First-principles data

Calculations on orthorhombic LiCoMnO₄ in Imma, No. 74 with r²SCAN yield a maximum local spin moment of 2.940 μB. Calculations on monoclinic EuTiB₃ in P2₁/m, No. 11 with PBE+U yield a maximum local spin moment of 6.730 μB. Calculations on Cs4Fe2S5 in Cm with HSE (remark: not the ground state) yield a maximum local spin moment of 3.635 μB. Calculations on monoclinic MnPO₃ in C2/m, No. 12 with r²SCAN yield a maximum local spin moment of 4.514 μB.